formula  symmetry  functional  remark  excess enthalpy over a mechanical mixture of P4̄3m Ba₃SiO₅ and P4̄3m Ba₃SiS₅ [meV atom⁻¹]
rhombohedral Ba₃SiS₂O₃  No. 160  r2SCAN+D3(BJ)  doubtful: the cell and its end members may not have kept one structure  0.047